Computed values

thermal ALD of CoSi₂ on Si-terminated CoSi₂(111) using CoH(PF₃)₄, SiCl₄ and H₂ in sequence, doses: 10 Pa for 2 s then 100 Pa for 10 s then 100 Pa for 10 s, with 5 s purges / a mean-field microkinetic model on optB88-vdW//rev-vdW-DF2 (worse than guessing on published processes) (remark: this model missed its lab check; growth from the precursor alone may be false; no growth of CoSi2; that may be false, as this functional puts deposition too far uphill) / net Co loading per cycle at T = 100 °C 0.00 atoms/nm² / net Si loading per cycle at T = 100 °C 0.00 atoms/nm² / net Co loading per cycle at T = 200 °C 0.00 atoms/nm² / net Si loading per cycle at T = 200 °C 0.00 atoms/nm²